When the tungsten molybdenum nitride WMo₅N₃ (space group P3m1) is calculated with GGA-PBEsol (remark: without LO-TO splitting), the ω_max(Γ) is 638 cm⁻¹.

When SrCuBiTe3 (space group P21/m) is calculated with optB88-vdW (remark: doubtful), the hole effective mass (harmonic mean over directions) is 0.712 m_0.

We ran HSE on Ti3Ir2Pt (space group P4/mmm) (+2.4% biaxial strain in the (001) plane) (remark: without LO-TO splitting) and found that its ω_max(Γ) is 316 cm⁻¹.

When intermetallic Pt₃Hg₂ (space group P3̄m1) is calculated with GGA-PBEsol (remark: without LO-TO splitting), the ω_max(Γ) is 168 cm⁻¹.

When the calcium silver selenide CaAg₂Se₂ (space group P3̄m1) is calculated with AFQMC, the cohesive energy is 3.487 eV/atom.

We ran PET-OMat-S (machine-learned potential) on the rubidium sodium gallium iodide Rb₂NaGaI₄ (space group P2/m) (remark: without LO-TO splitting) and found that its ω_max(Γ) is 113 cm⁻¹.

We ran GGA-PBEsol on the europium iridium germanide EuIr₂Ge₂ (space group Fmmm) and found that its unit-cell parameter a is 5.852 Å, its unit-cell parameter b is 5.853 Å, its unit-cell parameter c is 10.44 Å, its mass density is 12.67 g cm⁻³, its average nearest-neighbor distance ⟨dNN⟩ is 2.601 Å and its average distance d_avg from Eu to the 16 nearest atoms is 3.264 Å.

When intermetallic Nb₃Mo₄Cu (space group I4/mmm) is calculated with MACE-MPA-0 (machine-learned potential), the atomic volume is 16.4 A^3/atom.

When MgCN₂ (space group P6₃/mmc) is calculated with r²SCAN (remark: doubtful: two programs disagree under PBEsol), the lattice thermal conductivity (κxx + κyy + κzz)/3 at 300 K is 24.94 W/(m K), the κ_lat ⊥ c at 300 K is 24.68 W/(m K), the c-axis κ_lat at 300 K is 25.46 W/(m K) and the average lattice thermal conductivity of the isotopically pure crystal at 300 K is 25.79 W/(m K).

When Sn₇GeAs₈Se₈ (space group P2) is calculated with r2SCAN+D3(BJ), the mass density is 5.119 g cm⁻³, the average nearest-neighbor distance ⟨dNN⟩ is 2.490 Å, the unit-cell parameter a is 5.352 Å, the unit-cell parameter b is 11.94 Å, the unit-cell parameter c is 10.83 Å and the lattice parameter β (conventional cell) is 90.00 deg.

When intermetallic NiAgCu₃ (space group Imm2) (+1.5% biaxial strain in the (001) plane) is calculated with r²SCAN, the lowest zone-centre optic mode frequency (negative when imaginary) is 102.4 cm⁻¹.

We ran HISS on AgCu5 (space group P4/mmm) (remark: without LO-TO splitting) and found that its ω_max(Γ) is 226 cm⁻¹.

When the copper aluminum iodide CuAlI₄ (space group I4̄) is calculated with r²SCAN, the lowest zone-centre optic mode frequency (negative when imaginary) is 39.96 cm⁻¹, the ε∞ (isotropic average) is 4.005, the n_avg (long-wavelength limit, mean over directions) is 2.001 and the double refraction (ne − no) is 0.061.

When YCuNiGe2 (space group I-4m2) is calculated with r²SCAN, the bulk resistivity at room temperature is 12.7 μΩ-cm.

When the yttrium gallium scandium nitride YGa₄ScN₆ (space group P3m1) is calculated with r²SCAN, the electron band mass is 0.23 m_0.

We ran r2SCAN+rVV10 on PbHg₂SeTe₂ (space group P3m1) and found that its calculated electronic band gap is 0.00 eV.

When intermetallic MgRh₅ (space group R32) (at 12 GPa) is calculated with r²SCAN, the unit-cell parameter a is 4.649 Å, the unit-cell parameter c is 12.86 Å, the mass density is 11.15 g cm⁻³, the average nearest-neighbor distance ⟨dNN⟩ is 2.616 Å, the shortest Mg–neighbor distance in the first coordination shell is 2.645 Å and the d_max from Mg to its first coordination shell is 2.684 Å.

We ran PET-OMAD-S (machine-learned potential) on intermetallic Al₃Pb (space group Pm3̄m) and found that its atomic volume is 20.4 A^3/atom.

When PtS (space group P42/mmc) (-1% uniaxial strain along [100]) is calculated with rev-vdW-DF2 (remark: doubtful: the gap is so narrow that the bands may be crossed or inverted), the calculated electronic band gap is 0.10 eV. In the lab, unstrained PtS (P42/mmc) shows a band gap of 0.64 eV (thermal gap).

When CaCdOTe (space group P6₃mc) is calculated with DD-RSH-CAM, the calculated direct gap Eg,dir is 1.781 eV.

We ran PET-OMat-S (machine-learned potential) on intermetallic Er₂PdAg (space group P4/mmm) and found that its elastic stiffness constant C44 is 34.77 GPa, its ν_VRH is 0.338, its longitudinal sound speed in the polycrystalline material is 3.347 km/s, its transverse sound velocity vt of the polycrystalline aggregate is 1.655 km/s and its Debye temperature ΘD from the average sound velocity is 196.7 K.

We ran LAK on intermetallic W₄Cu₃ (space group P6/mmm) (on the lattice of Nb4Cu3) and found that its calculated electronic band gap is 0.00 eV.

When intermetallic PdPt₅Ag₂ (space group Immm) (-1.6% uniaxial strain along [001]) is calculated with r²SCAN, the lowest zone-centre optic mode frequency (negative when imaginary) is 79.73 cm⁻¹.

When PbHgSeTe (space group P6̄m2) is calculated with r2SCAN+rVV10, the atomic volume is 38.0 A^3/atom.